Computed values

compound; case; functional; remark; isotropic ²⁹Si hyperfine parameter A_iso [MHz]; anisotropic part b of the silicon-29 hyperfine interaction (where A∥ = a + 2b) [MHz]
Si; Y at an interstitial site (Y_i), charge +2, spin 1/2, about C3v symmetry, nucleus: Si with 4 Si at 2.35 to 2.36 Å, 4.55 Å from the atom with the most spin, mean of 3 alike; r²SCAN on HSE06 geometries; the isotropic part lacks core polarization; -21.0; -0.28